DFT results

According to DD-PBE0 on HSE06 geometries, the carbon–fluorine complex ($\mathrm{C_{O}}$–$\mathrm{F_{O}}$) in ferroelectric orthorhombic hafnium oxide (charge 0, spin 1/2, on the O site with 3 Hf at a mean 2.10 Å and the O site with 4 Hf at a mean 2.18 Å, about C1 symmetry, nucleus: O with 4 Hf at 2.14 to 2.25 Å, 2.53 Å from the atom with the most spin) (remark: this charge is never the stable one; the electron may be partly the host's own; the sign means little, as η is near 1) has a C$_Q$(¹⁷O) of 1.05 MHz. At the rev-vdW-DF2 level, an ordered monolayer of the alcohol C4H10O (R-OH → RO* + ½ H2, R = butyl) on bare Ir(111) substrate (3.93 molecules per nm², 1 per cell) (remark: not checked against measurements; a thicker slab probably binds a little more strongly) shows a ΔE$_{rxn}$ per molecule (vs uncoated surface + gas, negative if favourable) of -0.30 eV and a reaction energy per unit area relative to the uncoated surface and gas-phase molecules (negative = favorable) of -1.2 eV/nm². At the r²SCAN with HSE06 band edges level, fluorine on the phosphorus site in Al$_3$GaP$_4$ (P$\bar{4}$3m) (an ordered alloy) shows a ZPL (h⁺ capture at q = +1) of 1.16 eV, a reorganization energy for hole capture by the q = +1 defect of 0.60 eV, an average phonon energy ⟨ħω⟩ for hole trapping at a defect of charge +1 of 27 meV, a lower bound on the electron–phonon coupling strength (Huang–Rhys S) for hole capture at defect charge +1 of 22.3, a classical barrier ΔE$_b$ for non-radiative hole capture in the +1 charge state of 0.14 eV and an emission FWHM at 300 K for hole capture in charge state +1 of 0.43 eV. At the PBE0-D3(BJ)//ωB97X-D3(BJ) level, the vapor-phase exchange reaction [V(N(CH$_3$)$_2$)4] + AlH$_3$ → [VH(N(CH$_3$)$_2$)3] + AlH$_2$(N(CH$_3$)$_2$) (remark: not checked against measurements) shows a transition-state enthalpy at 298 K relative to the separated reactants, doublet path, step 1 of 2 of -18.8 kJ/mol. According to rev-vdW-DF2, a supported Pd_3 cluster on NH$_2$- and NH-covered β-Si$_3$N$_4$(10$\bar{1}$0) (4.5 and 4.5 per nm², respectively) (lowest form found, unreacted with the surface) (remark: the same calculation in r2SCAN+rVV10 missed its lab check; may include a change of the surface itself) has a −E$_{form}$ per atom of the adsorbed cluster, relative to isolated adatoms (positive = stable) of 0.51 eV, a detachment energy of one atom to an isolated adatom of 1.06 eV, a formation energy per atom relative to the bulk metal of 1.84 eV and a cluster binding energy per atom with respect to atoms in vacuum (> 0 if bound) of 2.18 eV. At the r²SCAN+rVV10 level, a neutral Bi atom on Ge's site in chlorine-covered germanium (001) 2×1 surface (1.28 nm² cell) shows an average bismuth–host bond length (bismuth in the second atomic layer) of 2.76 angstrom, an average Bi bond length to host neighbours, layer 3 (between dimer rows) of 2.73 angstrom, a mean bismuth–host bond length in the third atomic layer under a dimer row of 2.71 angstrom, an average Bi bond length to host neighbours, layer 4 (between dimer rows) of 2.72 angstrom, a mean Bi–host bond length at a layer-4 site under a dimer row of 2.69 angstrom and a mean Bi-host bond distance (Bi in the 6th atomic layer) of 2.69 angstrom. At the PBEsol on HSE06 geometries level, Ge on Zr's site next to interstitial F in monoclinic ZrO2 (P21/c) (charge 0, spin 1/2, about C1 symmetry, nucleus: O with 1 O at 2.07 Å and 3 Zr at 2.21 to 2.25 Å, part of the defect and with the most spin) (remark: a lower, rearranged state exists) shows an isotropic part of the ¹⁷O hyperfine tensor of -35.8 MHz, a ¹⁷O dipolar hyperfine coupling T (A∥ = a$_{iso}$ + 2T) of -82.9 MHz, a C$_Q$(¹⁷O) of -7.30 MHz and a N↑ − N↓ in the atom's Voronoi cell of 0.534 electrons. According to DFT-r2SCAN, F at the bcc Mo Σ5 (210)[001] symmetric tilt GB (one solute atom per 0.89 nm²) (remark: not checked against measurements) has a solute segregation energy at the as-cleaved fracture surface, no redistribution to more stable sites, relative to a substitutional site in bulk Mo (negative means attraction to the surface) of -5.79 eV. At the HSE06 ΔSCF on r²SCAN+rVV10 geometries level, a C atom (in C12H31MoN4; bonded to N and 3 C; one of 2 alike) of reacted Mo(NtBu)2(NMe2)2 (turned into C12H31MoN4 (with H from the slab, on O)) on amorphous Al$_2$O$_3$ with 7.2 OH groups/nm² (coverage 0.45 per nm²) (remark: not checked against measurements; one small patch, and a learned potential made the glass; the surface is metastable, as it has a lower form; other products may be lower) shows a core-level C 1s binding-energy shift (relative to C bonded to N and 3 C in gaseous Mo(NtBu)2(NMe2)2) of 0.52 eV. At the HSE06 on r²SCAN geometries level, an O atom (bonded to 2 In and 2 Zn at 2.01 to 2.24 Å) in a-In–Ga–Zn–O with cation ratio In:Ga:Zn = 2:1:3 (defect-free, quenched sample 3) (remark: such values missed their lab check; a learned potential made the glass) shows a ¹⁷O NMR quadrupolar coupling parameter C_Q of 3.38 MHz. At the r²SCAN+rVV10 level, a short-circuited capacitor of tetragonal P4mm PbTiO$_3$ (001) between a SrO-terminated SrRuO$_3$(001) bottom electrode and a Pt(001) top electrode (17 cation planes thick, ending in TiO2, cubic perovskite SrRuO3 and fcc Pt strained to fit the film, abrupt single-domain model, polarized away from the top interface, planes counted from the interface that the polarization points away from) (remark: not checked against measurements) shows a cation ⟨q$_{Bader}$⟩ in cation layer 13 of 2.30 e, a cation ⟨q$_{Bader}$⟩ in cation layer 14 of 1.43 e, a cation ⟨q$_{Bader}$⟩ in cation layer 15 of 2.29 e, a cation ⟨q$_{Bader}$⟩ in cation layer 16 of 1.43 e and a cation ⟨q$_{Bader}$⟩ in cation layer 17 of 2.27 e. According to r²SCAN+rVV10, the reaction O-H* + O-Y(OH)2* → (O)2Y(OH)* + H2O (condensation; following O-H* + YCp3 → O-Y(C5H5)2* + CpH and then O-Y(C5H5)2* + H2O → O-Y(C5H5)(OH)* + CpH and then O-Y(C5H5)(OH)* + H2O → O-Y(OH)2* + CpH; the grafted Y is bonded to two O and one OH of the surface) on amorphous SiO$_2$ with a surface OH density of 4.1 nm⁻² (1.45 nm² cell) (remark: a surface group had already gained or lost an atom, unlike in the equation; may be largely strain; one patch of a glass that a learned potential made; the starting fragment isn't quite the equation's) has a ZPVE correction to the reaction energy to the separated products of -0.06 eV. According to LC-ωPBE-D3(BJ)/SMD//B3LYP-D4, the Si–H bond of the SiGe model cluster Si(GeH$_3$)$_3$–H oxidized by aqueous H$_2$O$_2$ in the presence of NH$_3$ (3 further explicit waters, etchant at 1 mol/L, its parts already together, multistep oxidation) (remark: this method missed its lab check; the change with temperature is unreliable) has a lg(k/s⁻¹) per bond from Eyring theory at 80 °C and c(preassociated etchant) = 1 mol/L of -10.1. According to HSE06 on r²SCAN geometries, beryllium interstitial at the Sb-core 30-degree Shockley partial in GaSb (gallium antimonide) (F$\bar{4}$3m) (Burgers vector 1/6⟨112⟩, line along ⟨110⟩, glide plane (111), core structure: glide set, with its core atoms paired along the line, one defect per 17.3 Å of line) (remark: not checked against measurements; an electronic state is unsure) has a stable q (core site, E$_F$ − E$_V$ = E$_g$/2) of 0.00 e, a thermodynamically stable defect charge state in bulk, midgap Fermi level of 0.00 e and a core-site defect level (0/-2) above bulk E$_v$ of 0.59 eV. At the DFT-r2SCAN level, (111) cleavage through a layer of substitutional Sc on Rh sites in Rh (rhodium) (Fm$\bar{3}$m) (4.0 Sc per nm² or 1 per 4 primitive cells of the plane, neutral cell, cut between atomic planes 2.19 Å apart) (remark: this method missed its lab check; r2SCAN probably overstates the clean faces' magnetism) shows a change in relaxed cleavage energy per scandium atom (energy of segregation from the crystal to the cleaved surface, negative means embrittlement) of -0.24 eV and a change in relaxed work of separation ΔW$_{sep}$/W$_{sep}$,0 relative to the pure crystal of -3.3 %. According to DD-PBE0 on HSE06 geometries, the tungsten–vacancy complex ($\mathrm{W_{Hf}}$–$\mathrm{V_{Hf}}$) in HfZrO$_4$ (HZO) (Pc) (polar orthorhombic phase, Hf and Zr in alternate (001) planes, charge -1, spin 1/2, about C1 symmetry, nucleus: Hf with 7 O at 2.02 to 2.26 Å, 2.12 Å from the atom with the most spin) (remark: this charge is never the stable one; the isotropic part lacks core polarization) has an isotropic component of the ¹⁷⁷Hf hyperfine tensor of -20.7 MHz and a ¹⁷⁷Hf anisotropic hyperfine parameter b (A∥ = a + 2b) of 0.84 MHz. According to r²SCAN on HSE06 geometries, the phosphorus–phosphorus complex ($\mathrm{P_{In}}$–$\mathrm{P_{In}}$) in zinc-blende indium phosphide (charge +1, spin 1/2, about C1 symmetry, nucleus: P with 3 P at 2.18 to 2.26 Å, part of the defect, 2.63 Å from the atom with the most spin) (remark: this charge is never the stable one) has a N↑ − N↓ in the atom's Voronoi cell of 0.229 electrons. At the DFT-HSE06 level, the beryllium–scandium complex ($\mathrm{Be_{Si}}$–$\mathrm{Sc_{Si}}$) in 4H-silicon carbide (4H polytype, charge -2, spin 1/2, on the hexagonal site of Si and the quasi-cubic site of Si, about Cs symmetry, nucleus: Be with 4 C at 1.87 to 1.92 Å, part of the defect, 1.88 Å from the atom with the most spin) shows a ⁹Be hyperfine eigenvalue with the smallest magnitude of 1.53 MHz, a ⁹Be hyperfine tensor principal value intermediate in absolute size of 4.13 MHz and a ⁹Be hyperfine eigenvalue with the largest magnitude of 4.39 MHz. According to DFT-r2SCAN, a Ga atom (bonded to 4 O; 3.37 Å from the defect) at interstitial H (charge +1; as a hydroxyl; nearest metals Ga at 2.3 Å, Ga at 2.4 Å, Ga at 2.5 Å, Ga at 2.6 Å and Ga at 3.4 Å) in amorphous gallium-zinc oxide (5:1 Ga:Zn) (remark: such values missed their lab check; a learned potential made the glass; includes a lasting rearrangement of the glass) has a nuclear quadrupole coupling constant C_Q of ⁷¹Ga of 20.0 MHz and an electric field gradient asymmetry parameter of 0.51. At the DFT-r2SCAN level, one O atom captured by the Si monovacancy in MoSi$_2$ (molybdenum disilicide) (I4/mmm) (O next to 2 Si and 1 Mo, including the vacancy's formation, O taken from O2 gas, removed Si referred to the pure element) (remark: not checked against measurements; vacancy energies converge slowly with the cell's size in this crystal) shows a dissolution energy neglecting zero-point vibrations of 1.46 eV and a dissolution energy including zero-point vibrational energy of 1.48 eV. At the harmonic transition-state theory on RPBE//rev-vdW-DF2 level, Al–F bond cleavage in surface-bound Al(CH$_3$CH(CH$_2$)CH$_3$)3F, giving adsorbed Al(CH$_3$CH(CH$_2$)CH$_3$)3 and adsorbed F, on Al-terminated D023 ZrAl$_3$(110) (remark: only an estimate, as no saddle converged; a reactant or product has no intact minimum) shows a log₁₀ of the forward rate constant k$_f$ (s⁻¹) at 200 °C of 4.7, a log₁₀ of the forward rate constant k$_f$ (s⁻¹) at 300 °C of 6.2 and a log₁₀ of the forward rate constant k$_f$ (s⁻¹) at 400 °C of 7.2. According to DFT-r2SCAN, an extra Ag atom in amorphous SiOCN with 11% H (charge +1, mean over cells' lowest sites) (remark: this method missed its lab check; the glass is a bond-switching model) has a distance between Ag and the closest atom of 2.33 angstrom. According to DFT (LDA), (Bi, Sc) co-substituted perovskite BaTiO$_3$ (2 Bi on Ba sites and 2 Sc on Ti sites per 8 formula units) (one quasi-random cell, stress-free, space group Cm, pseudocubic axes a ≤ b ≤ c, single domain at 0 K and fixed strain) (remark: the same calculation in r2SCAN+rVV10 missed its lab check; the cell is polar, so this may be a frozen ferroelectric's response) has a mean static dielectric constant ε$_0$ of 58.8, a static relative permittivity along the a axis of 74.6, a b-axis static k value of 74.6 and an ε$_c$(0) of 27.2. At the PW6B95-D3(BJ)//ωB97X-D3(BJ) level, the gas-phase reaction of TiBr$_4$ with CH$_3$C(O)OH to form Ti(CH$_3$C(O)O)Br$_3$ by proton transfer and HBr elimination (remark: the same calculation in ωB97M-V missed its lab check on activation energies; the saddle lies below the separated products) shows a singlet TS enthalpy relative to isolated reactants (T = 298 K) of 10.1 kJ/mol.